* interstitial O in amorphous InGaZnO4, at a site where it rests at charge 0 as a peroxide ion, with O bonded to In at 2.22 Å, and O bonded to Ga at 1.92 Å, Ga at 2.08 Å, In at 2.39 Å: HSE06 (remark: a learned potential made the glass; not checked against measurements, and a related check on crystals missed; a single hole may be bound too weakly; one site in one model; a lower form exists; includes a lasting rearrangement of the glass) transition level below conduction band (-1/-2) 1.33 eV, transition level above valence band (-1/-2) 1.32 eV